DFT results

## interstitial O in a stack of monoclinic HfO2(001) between TaN(001) electrodes, 1.9 Å from the electrode's outer plane at interface 1, 7.5×10¹³ per cm²
HSE results
remark: one site in one model; the defect moves or rebonds away from this site; only its sign was checked against measurements
change in electron barrier height, ΔΦB,n (positive = higher EWF): 0.02 eV

## F_N in an amorphous-HfO2 stack between TiN(001) electrodes carrying 5.2×10¹⁴ additional O per cm², in the electrode's outer plane at interface 1, at a site bonded to 1 Hf + 5 Ti, 8.6×10¹³ per cm²
LAK results
remark: one site in one model; includes another atom's leaving its site; another form of the defect shifts it differently; includes a wider rearrangement of the stack; only its sign was checked against measurements
change in electron barrier height, ΔΦB,n (positive = higher EWF): -0.43 eV

## an O vacancy in a stack of amorphous Al2O3 between TaN(001) electrodes, 1.9 Å from the electrode's outer plane at interface 1, at a site bonded to 2 Al + 1 Ta, 8.0×10¹³ per cm²
GGA-PBEsol results
remark: one site in one model; includes a wider rearrangement of the stack; another form of the defect shifts it differently; only its sign was checked against measurements
change in electron barrier height, ΔΦB,n (positive = higher EWF): 0.32 eV

## interstitial H in a stack of amorphous HfO2 and amorphous SiO2 between TiN(001) electrodes with 1.7 more O per nm², 1.0 Å from the electrode's outer plane at interface 1 (with the amorphous HfO2), 8.6×10¹³ per cm²
HSE results
remark: one site in one model; only its sign was checked against measurements
change in electron barrier height, ΔΦB,n (positive = higher EWF): -0.07 eV

## interstitial B in a stack of monoclinic ZrO2(010) between TiN(001) electrodes with 5.5 more O per nm², 1.2 Å from the electrode's outer plane at interface 1, 9.2×10¹³ per cm²
LAK results
remark: one site in one model; includes a wider rearrangement of the stack; only its sign was checked against measurements
change in electron barrier height, ΔΦB,n (positive = higher EWF): -0.14 eV

## interstitial O in a stack of monoclinic HfO2(010) between Mo(110) electrodes with 5.6 more O per nm², 3.3 Å inside the electrode from interface 1, 9.4×10¹³ per cm²
HSE results
remark: one site in one model; only its sign was checked against measurements
change in electron barrier height, ΔΦB,n (positive = higher EWF): 0.01 eV

## interstitial O in a stack of amorphous HfO2 between W(110) electrodes with 6.2 more O per nm², 1.4 Å from the electrode's outer plane at interface 2, 8.8×10¹³ per cm²
LAK results
remark: one site in one model; only its sign was checked against measurements
change in electron barrier height, ΔΦB,n (positive = higher EWF): 0.01 eV

## interstitial Cl in a stack of amorphous SiO2 sandwiched between Ru(0001) electrodes, with an excess of 1.1 O per nm², 1.9 Å from the electrode's outer plane at interface 1, 10.5×10¹³ per cm²
LAK results
remark: one site in one model; only its sign was checked against measurements
change in electron barrier height, ΔΦB,n (positive = higher EWF): -0.02 eV

## V_N in a TaN(001)/a-SiO2/TaN(001) stack with 4.0 extra O atoms per nm², in the electrode's outer plane at interface 1, at a site bonded to 5 Ta, 8.0×10¹³ per cm²
r²SCAN results
remark: one site in one model; only its sign was checked against measurements
change in electron barrier height, ΔΦB,n (positive = higher EWF): -0.02 eV

## interstitial O atom in a stack of orthorhombic Hf0.5Zr0.5O2 sandwiched between W(001) electrodes, 1.6 Å from the electrode's outer plane at interface 2, 7.5×10¹³ per cm²
r²SCAN results
remark: one site in one model; only its sign was checked against measurements
change in electron barrier height, ΔΦB,n (positive = higher EWF): 0.00 eV

## Cl_O in a-Al2O3 between ruthenium electrodes with (0001) surfaces, 2.0 Å from the electrode's outer plane at interface 1, at a site bonded to 2 Al + 1 Ru, 10.5×10¹³ per cm²
GGA-PBEsol results
remark: one site in one model; the defect moves or rebonds away from this site; only its sign was checked against measurements
change in electron barrier height, ΔΦB,n (positive = higher EWF): -0.49 eV

## substitutional Si at the Hf site in an amorphous HfO2 stack between Ti3AlC(001) electrodes, 3.2 Å from the electrode's outer plane at interface 1, in the amorphous HfO2, at a site bonded to 1 Al + 5 O, 7.2×10¹³ per cm²
r²SCAN results
remark: one site in one model; another form of the defect shifts it differently; the oxide holds a little charge at the Fermi level; only its sign was checked against measurements
change in electron barrier height, ΔΦB,n (positive = higher EWF): -0.25 eV